Calculated properties

HSE06 hybrid DFT run on α-alumina in R-3c, technetium atom occupying an aluminum lattice site, charge +1, spin 3/2, about C3 symmetry, nucleus: Al with 6 O at 1.82 to 2.01 Å, 2.86 Å from the atom with the most spin, mean of 3 alike (remark: the isotropic part lacks core polarization) finished: aluminum-27 A-tensor principal value closest to zero = 4.32 MHz, ²⁷Al principal hyperfine constant A_ii (middle in magnitude) = 4.43 MHz, largest-magnitude principal value of the ²⁷Al hyperfine tensor = 6.94 MHz
HSE06 hybrid DFT run on wurtzite AlN in P63mc, S on N's site next to a vacancy of Al, charge 0, spin 1, about Cs symmetry, nucleus: Al with 4 N at 1.88 to 1.89 Å, 1.88 Å from the atom with the most spin, mean of 2 alike (remark: the isotropic part lacks core polarization) finished: aluminum-27 A-tensor principal value closest to zero = -13.7 MHz, ²⁷Al principal hyperfine constant A_ii (middle in magnitude) = -15.2 MHz, largest-magnitude principal value of the ²⁷Al hyperfine tensor = -15.3 MHz